DFT results

## rhombohedral CrCl3 (R-3), sheet, 2 layers
DFT-r2SCAN results
net magnetic moment: 0.75 μB/atom